Calculated properties

MnFeNi4Ga2 (R-3m)
functional: r2SCAN meta-GGA
density: 8.52 g/cm^3
decomposition energy ΔEd (compound minus competing phases): 17 meV/atom
E_coh: 4.33 eV/atom
total density of states (TDOS) at EF: 0.65 per eV per atom

tetragonal NaCuTeF (P4/nmm, no. 129)
functional: r2SCAN meta-GGA
mean atomic volume: 20 Å³ per atom